Within PBEsol on HSE06 geometries, substitutional Mn on the La site in hexagonal La2O3 (charge +1, spin 3/2, about Cs symmetry, nucleus: La with 7 O at 2.37 to 2.70 Å, 3.91 Å from the atom with the most spin, mean of 2 alike) (remark: hardly checked against measurements for such a metal; this charge is never the stable one; the isotropic part lacks core polarization) is found to have an isotropic HFCC for lanthanum-139 of 0.54 MHz and an anisotropic ¹³⁹La hyperfine coupling constant b (A∥ = a + 2b) of -0.24 MHz.